At the MACE-MPA-0 (machine-learned potential) level, Al3NiAg (R3m) shows a Hill shear modulus of 31.74 GPa, a VRH Young's modulus of 85.67 GPa, a C11 of 132.7 GPa, a C12 of 78.04 GPa, a C13 of 69.30 GPa and a C33 of 155.7 GPa.

At the PBE level, a 2D form of MoTe2 shows a lowest zone-center optical phonon frequency (negative if imaginary) of 114.0 cm⁻¹.

According to PBEsol, CoCdF4 (Cmmm) has a volume of 13.3 A^3/atom.

At the LDA level, Ge3Si3N8 (C2) (remark: doubtful: it includes the strain energy of another functional's geometry) shows a formation enthalpy of -0.86 eV per atom.

At the SevenNet-0 (machine-learned potential) level, Nb4O5S5 (P-1) (remark: without LO-TO splitting) shows a highest optical phonon frequency at Γ of 785 cm⁻¹.

According to PBEsol, GaIn3O6 (R3) ((0001) plane strained biaxially by +2%) has a CBM effective mass of 0.15 m_e.

At the PBEsol level, SnZrPb2O6 (Amm2) shows a volume of 14.1 A^3/atom.

At the PBEsol level, SnGeS4 (I-4) (+1.6% uniaxial strain along [100]) shows a calculated band gap of 2.02 eV.